Within MS1, a substitutional Bi impurity at the Mg site (BiMg) in antifluorite magnesium germanide [Fm-3m] (1-in-32 replacement) (remark: doubtful: it includes the strain energy of another functional's geometry) is found to have a substitutional energy of 1.6 eV. Within PBEsol, a substitutional Si impurity at the Al site (SiAl) (site 3 of 5) in tetragonal intermetallic Sr2MgAl7 [P-4m2] (1-in-28 replacement) is found to have a substitutional energy of 0.2 eV. Within rev-vdW-DF2, a substitutional Y impurity at the Sc site (YSc) in cubic Sc4C3 (scandium carbide) [I-43d] (1-in-32 replacement) (remark: doubtful: it includes the strain energy of another functional's geometry) is found to have a substitutional energy of 0.8 eV. Within PBEsol, a substitutional Lu impurity at the Y site (LuY) (site 1 of 3) in hexagonal intermetallic Y7Rh3 [P63mc] (1-in-28 replacement) is found to have a substitutional energy of -0.1 eV.